Mo5RuPtAl in Pmm2, Ag substituting for Pt, 1 in 4
functional: r²SCAN
ΔE_sub: 2.19 eV

H8CdCuO4Cl4 in P-1, No. 2, neutral oxygen vacancy defect (3-fold site), 36-atom supercell, referenced to the pure elements
functional: vdW-DF-cx
remark: doubtful: it includes the strain energy of another functional's geometry
defect formation enthalpy ΔH_f: 4.01 eV

K2SnHfSe4 in P2/m, No. 10
functional: r²SCANh
calculated largest energy gap near the Fermi level: 0.691 eV
calculated HOMO-LUMO energy gap ΔE_HL: 0.691 eV

Ta3NbC in C2/m, No. 12
functional: r²SCAN
min. internuclear distance: 2.124 Å

La3IrIn3Sn2 in P31m, neutral In vacancy, 27-atom cell, from the pure elements
functional: GGA-PBEsol
defect formation enthalpy ΔH_f: 1.60 eV

CdGe2O5 in P-1, (010) surface, 9.9 Å film
functional: HSE
mean distance to the closest neighbouring atom: 1.795 Å
separation of the film's two opposite outermost atomic planes: 9.516 Å
min. internuclear distance: 1.692 Å

Ni4ZnO5, (001)-oriented film, approx. thickness: 7 Å, orientation: {110} (parent cubic basis)
functional: PBEsol+SOC
remark: not the ground state
magnetic moment: 0.50 μ_B/atom

Ag2Al5 in I4/mmm, No. 139, neutral aluminum vacancy defect (next to 8 Ag and 4 Al), periodic cell with 35 atoms
functional: r²SCAN
remark: doubtful
average DOS within approximately ±0.4 eV of the Fermi level: 0.304 states/eV per atom

K2ScTlI6 in R3, No. 146, bromine substituting for iodine (site 2 of 2), 1/24 substitution
functional: r²SCAN+D3(BJ)-ATM
calculated largest energy gap near the Fermi level: 2.604 eV
calculated HOMO-LUMO energy gap ΔE_HL: 2.604 eV

(10-10)-oriented Ba2Pt2Al surface in R-3m, No. 166, 5.0 Å thick film
functional: PET-OMat-S (machine-learned potential)
remark: doubtful: the cells may differ in a second way, such as a distortion that only some of them made, so their differences needn't come from the stated change
specific surface energy: 0.61 J/m^2

tetragonal CaTiO3
functional: B3PW91
calculated energy gap: 4.08 eV
measured: CaTiO3 (Pnma): band gap 3.5 eV (powder)

3R-NbSe2, tantalum substituting for niobium, 14.3% Ta-doped
functional: DFT-LDA
remark: doubtful: the cells may differ in a second way, such as a distortion that only some of them made, so their differences needn't come from the stated change
average DOS within approximately ±0.4 eV of the Fermi level: 0.704 states/eV per atom

GeSbTe in Pnna, No. 52, ultrathin sheet, 2L
functional: rev-vdW-DF2
remark: doubtful
hole conductivity effective mass (directional harmonic mean): 0.900 m_e

MgYSc4Se8 in R3m, No. 160
functional: r²SCAN
average DOS within approximately ±0.4 eV of the Fermi level: 0.539 states/eV per atom

Ga3Al2As5 in I-4m2, No. 119
functional: SevenNet-l3i5 (machine-learned potential)
volume per atom: 23.8 Å^3/atom

Ti3Ni, (001) film, about 8 Å thick, with Cu for the outermost Ni
functional: HISS
average DOS within approximately ±0.2 eV of the Fermi level: 0.768 states/eV per atom

(0 0 1)-oriented LaSe2 surface in P21/c, No. 14, 8.4 Å thick film
functional: r²SCAN
specific surface energy: 0.68 J/m^2

Nb2Cu in I4/mcm, No. 140
functional: GGA-PBEsol
average DOS within approximately ±0.2 eV of the Fermi level: 0.878 states/eV per atom

In5AlAs3PSb2 in Pm, No. 6
functional: GGA-PBEsol
heat of formation: -0.16 eV atom⁻¹

tetragonal SrWO4, manganese substituting for tungsten, 1/8 substitution
functional: GGA-PBEsol
net spin magnetic moment per cell: 1 μ_B
highest spin magnetic moment among all atomic sites: 0.722 μ_B

(10-11)-oriented HfMn6Sn6 surface in P6/mmm, No. 191, 12.2 Å thick film
functional: AM05
magnetic moment: 1.06 μ_B/atom

WTi2VC4 in R-3m, No. 166, zirconium substituting for tungsten, 1/4 substitution
functional: GGA-PBEsol
average DOS within approximately ±0.4 eV of the Fermi level: 0.368 states/eV per atom

TaAs in I41md, No. 109, niobium substituting for arsenic, 1/18 substitution
functional: GGA-PBEsol
ΔE_sub: 3.85 eV

Ca2Pt7GaSi3 in I-4m2, No. 119, bismuth substituting for silicon (5-fold site), 1/6 substitution
functional: r²SCAN+SOC
average DOS within approximately ±0.4 eV of the Fermi level: 0.317 states/eV per atom